Simulation summary

We ran r2SCAN+rVV10 on the etch step (*O)3SiF + COF2(g) → (*O)2SiF2 + *OCOF (COF2 breaking the Si-O back bond) on α-cristobalite SiO2(101) with 4.9 F per nm² (1.63 nm² cell) (remark: charges from the smooth valence density) and found that its transition-state Bader charge q of the reacting silicon atom is 3.27 e, its transition-state Bader charge q of the reacting oxygen atom is -1.41 e, its transition-state Bader charge q of the reacting carbon atom is 2.25 e and its transition-state Bader charge q of the reacting fluorine atom is -0.67 e.
We ran r2SCAN+rVV10 on the reaction [CH3O3S]* + Hf(NMe2)4 → NMe2* + [CH3O3S]Hf(NMe2)3 (Hf(NMe2)4 = tetrakis(dimethylamido)hafnium) at a full inhibitor layer of methanesulfonic acid (bound by MeSO3H + NH2* → CH3SO3* + NH3; 3.4 per nm²), less one molecule per cell, on amorphous Si3N4 with 4.3 NH2 and 4.3 NH per nm² (1.16 nm² cell) (remark: an unconfirmed saddle; one patch of a glass that a learned potential made; the slab has a lower form) and found that its transition-state Bader charge of the reacting Si atom is 3.11 e, its transition-state Bader charge of the reacting O atom is -1.45 e, its transition-state Bader charge of the reacting Hf atom is 2.53 e and its transition-state Bader charge of the reacting N atom is -1.38 e.